1. GaN, (Ca(Ga)–Mg(Ga)) defect complex, charge -1, spin 1/2, about Cs symmetry, nucleus: Ga with 4 N at 1.93 to 1.95 Å, 4.65 Å from the atom with the most spin, mean of 2 alike: DD-PBE0 on HSE06 geometries nuclear quadrupole coupling constant (NQCC) of gallium-69 -3.62 MHz, Voronoi spin population of the atom 0.003 electrons